DFT results

Li2CuPS4 (I-42m) | HSE06 hybrid DFT | theoretical lowest direct band-gap energy E_dir: 3.124 eV | mh* (harmonic average over directions): 1.834 m₀
Mg4Zn4Se7Te (P3m1) | r2SCAN meta-GGA | theoretical lowest direct band-gap energy E_dir: 1.175 eV